When ZrMoWO8 (space group Cm) (at 3 GPa) is calculated with LDA, the directional harmonic mean hole mass ⟨1/m_h*⟩⁻¹ is 1.779 m₀.
We ran SG4 on LaGa2 (space group #191) (+2% uniaxial strain along [1-100]) and found that its electronic density of states near the Fermi level (within about 0.2 eV) is 0.552 states/eV per atom, its mean magnitude of the group velocity on the Fermi surface is 4.596 10⁵ m/s, its total energy per atom referenced to zero strain is 3.990 meV atom⁻¹ and its uniaxial normal stress (compression negative) is 2.939 GPa.